| formula | case | functional | remark | q(E_F = E_VBM), a-InGaZnO4 [e] | thermodynamically stable charge state for E_F at the a-InGaZnO4 CBM [e] |
|---|---|---|---|---|---|
| N on O's site with added H near the interface of amorphous SiO2 on amorphous InGaZnO4 | 6.5 Å into the amorphous InGaZnO4 from interface 1 | HISS | one site in one model; shallow levels aren't counted; the passivant doesn't stay bonded at the defect; includes a wider rearrangement of the stack; a more oxidized form may be more stable | 6 | 0.00 |